At the MACE-MPA-0 (machine-learned potential) level, Ti6CN2 in P-31m shows a volume of 12.7 Å³ per atom.